Ba3Pt3AlZn2In3 (No. 8) / SG4 (remark: doubtful) / energy of mixing from BaPtZnIn and BaPtAlIn in the R3m structure: -5.461 meV/atom